- Ba3SrAs3 (P2_13, No. 198): r2SCAN+rVV10 volume 33.6 A^3/atom
- Ba3Mg2Ag4Zn2 (P-3m1, No. 164): r2SCAN volume 29.3 A^3/atom